tetragonal TiV2Sb (space group P42/mmc)
functional: r²SCAN + SOC
anisotropy constant K: 0.12 MJ/m³
anisotropy energy E_ani: 0.024 meV per magnetic atom

Ba5CaGa4 (space group C2/m)
functional: r2SCAN
electric field gradient Vzz at Ca: 6.06 ×10²¹ V/m²
ηQ(Ca): 0.42
magnitude of CQ(Ca): 5.97 MHz
highest Ca NQR frequency: 1.26 MHz

NiPd4Zn3 (space group P4/mmm)
functional: r²SCAN + SOC
anisotropy constant K: -0.22 MJ/m³
anisotropy energy E_ani: -0.15 meV per magnetic atom

In0.1875Al0.8125N/Al0.25Ga0.75N heterostructure on a (10−10) GaN substrate
functional: HSE06 + SOC
remark: the electron barrier from the first layer into the second missed its lab check
ΔEc (Al0.25Ga0.75N relative to In0.1875Al0.8125N): 0.039 eV
calculated band gap of In0.1875Al0.8125N: 3.803 eV

rhombohedral Sr2AgRuO6 (space group R3)
functional: r2SCAN
per-axis rms displacement of Ag atoms from equilibrium at 0 K: 0.038 Å
per-axis rms displacement of Sr atoms from equilibrium at 0 K: 0.046 Å
per-axis rms displacement of Ru atoms from equilibrium at 0 K: 0.034 Å
per-axis rms displacement of O atoms from equilibrium at 0 K: 0.066 Å

Hf2NbC2 (space group C2/c)
functional: r2SCAN
lowest plasmon energy ħω_pl: 19.86 eV
width of the photon-energy range with hyperbolic dispersion: 0.00 eV

tetragonal Sc2IrIn8 (space group P4/mmm), 193Ir Mössbauer spectrum
functional: r2SCAN
iridium quadrupole splitting Δ: 0.87 mm/s
electric field gradient Vzz at Ir: 5.65 ×10²¹ V/m²
ηQ(Ir): 0.00

KHgNbBr6 (space group P-31c)
functional: r²SCAN+rVV10
electric field gradient Vzz at Hg: 2.76 ×10²¹ V/m²
ηQ(Hg): 0.00

triclinic GaPO3S (space group P1), calculated at 600 K
functional: r2SCAN
cutoff frequency for 90% of the phonon heat transport: 127 cm-1

β-NaFeO2-type MgSiN2, O substituting for N, Wyckoff 4a (0.05, 0.6, 0.36), at the chemical potential limit that most favors the defect
functional: r²SCAN with HSE06 band edges
formation energy for EF in the middle of the band gap: 0.70 eV

orthorhombic K2P3 (space group Fmmm)
functional: HSE06 + SOC
relaxation-time-normalized electrical conductivity of the undoped crystal parallel to the a axis at 600 K: 1.6e-05 ×10¹⁸ per Ω m s
relaxation-time-normalized electrical conductivity of the undoped crystal parallel to the a axis at 900 K: 0.0022 ×10¹⁸ per Ω m s
intrinsic σ/τ along b at 600 K: 1.9e-05 ×10¹⁸ per Ω m s
intrinsic σ/τ along b at 900 K: 0.0025 ×10¹⁸ per Ω m s
undoped electrical conductivity over relaxation time along the c axis at 600 K: 1.8e-05 ×10¹⁸ per Ω m s
undoped electrical conductivity over relaxation time along the c axis at 900 K: 0.0016 ×10¹⁸ per Ω m s

rhombohedral Ba2Ni2Ir (space group R-3m), 193Ir Mössbauer spectrum
functional: r²SCAN+rVV10
iridium quadrupole splitting Δ: 2.37 mm/s
electric field gradient Vzz at Ir: 15.4 ×10²¹ V/m²
ηQ(Ir): 0.00

monoclinic EuCu(SeO3)2 (space group C2/c)
functional: HSE06
calculated band-gap energy: 0.15 eV

tetragonal Zn3BeS4 (space group I-42m)
functional: r2SCAN
polaron-renormalized hole effective mass: 0.95 mₑ

tetragonal CoPtAl2 (space group P4/mmm)
functional: r2SCAN
ηQ(Co): 0.00
electric field gradient Vzz at Pt: -9.93 ×10²¹ V/m²
ηQ(Pt): 0.00

hexagonal Y3Sc2Ge3 (space group P63/mcm)
functional: r2SCAN
θCW: 59 K

tetragonal Sr2MgMoO6 (space group I4/m), Li substituting for Sr
functional: r²SCAN with HSE06 band edges
charge-state transition level (0/-) referenced to the VBM: 0.93 eV
charge-state transition level (0/-) under the CBM: 2.61 eV

SrAl2O4 (space group P21)
functional: r2SCAN
remark: signs depend on the cell's orientation
r43^ion: 0.03 pm/V

monoclinic NbRu2P12 (space group C2/c)
functional: r2SCAN
universal anisotropy index (5G_V/GR + KV/KR − 6): 0.18

rhombohedral Pt3AuB (space group R-3m)
functional: r2SCAN
electric field gradient Vzz at Pt: -5.77 ×10²¹ V/m²
ηQ(Pt): 0.54
electric field gradient Vzz at Au: 14.1 ×10²¹ V/m²
ηQ(Au): 0.00
magnitude of CQ(Au): 186 MHz
highest Au NQR frequency: 93.2 MHz

tetragonal La2Pd3AuSn4 (space group P-4m2), 197Au Mössbauer spectrum
functional: r2SCAN
gold quadrupole splitting Δ: -0.72 mm/s
electric field gradient Vzz at Au: -6.77 ×10²¹ V/m²
ηQ(Au): 0.00

orthorhombic Ca4(CN2)N2 (space group Pnma), Ca monovacancy, Wyckoff 4c, x = 0.38, y = 0.25, z = 0.88, in the chemical potential limit that most favors the defect
functional: r²SCAN with HSE06 band edges
defect formation energy at the valence band maximum (q = +2): 1.51 eV

orthorhombic KH2PO4 (space group Fdd2), calculated at 300 K
functional: r2SCAN
percent of heat-carrying phonon scattering due to four-phonon processes: 11

L-SbOF (space group Pnma), Sn on Sb's site, in the growth that favours it most
functional: r²SCAN+rVV10 with HSE06 band edges
defect formation energy at the valence band maximum (q = +1): 0.46 eV

orthorhombic Fe2IrSi (space group Immm)
functional: r2SCAN
ηQ(Si): 0.59

monoclinic Ba12Pd5Au (space group C2/m)
functional: r²SCAN+rVV10
electric field gradient Vzz at Au: -2.58 ×10²¹ V/m²
ηQ(Au): 0.02
magnitude of CQ(Au): 34.1 MHz
highest Au NQR frequency: 17.1 MHz

SrCaMnSe3 (space group Cmcm)
functional: r²SCAN + SOC
Mn orbital magnetic moment (spin quantization axis along [1 0.02 0]): 0.019 μB
Mn orbital magnetic moment (spin quantization axis along [−0.18 1 0]): 0.017 μB

SrGa3(BO3)4 (space group R32)
functional: r2SCAN
per-axis rms displacement of Sr atoms from equilibrium at 298 K: 0.084 Å
per-axis rms displacement of Ga atoms from equilibrium at 298 K: 0.069 Å
per-axis rms displacement of B atoms from equilibrium at 298 K: 0.071 Å
per-axis rms displacement of O atoms from equilibrium at 298 K: 0.084 Å

hexagonal Mg3Ir3Zn2B (space group P-62m)
functional: r2SCAN
magnitude of CQ(Ir): 77.6 MHz
highest Ir NQR frequency: 42.7 MHz

orthorhombic Cr2NiRh6 (space group Fmmm)
functional: r2SCAN
mean spins by Hirshfeld partitioning (Cr): 2.47 μB

a-Ti0.8Si0.2O2 on 4H-SiC
functional: r²SCAN with hybrid band edges
remark: a learned potential made the glass; this method failed a lab check: barrier for electrons
ΔEc (Ti0.8Si0.2O2 relative to 4H-SiC): 0.201 eV

CaIrIn6 (space group P4/mmm)
functional: r2SCAN
magnitude of CQ(Ir): 30.4 MHz
highest Ir NQR frequency: 15.2 MHz